At the LAK on r2SCAN geometries level, a Zn atom (bonded to 4 O; 3.74 Å from the defect) at an O vacancy (charge 0; the missing O was bonded to 1 In, 2 Ga and 1 Zn; nearest metals Zn at 1.7 Å, Ga at 1.8 Å, Ga at 1.9 Å, In at 2.5 Å and Zn at 3.7 Å) in amorphous InGaZnO4 of low density (5.24 g/cm³) (remark: such values missed their lab check; a learned potential made the glass) shows a ⁶⁷Zn NQCC (C_Q) of 23.2 MHz.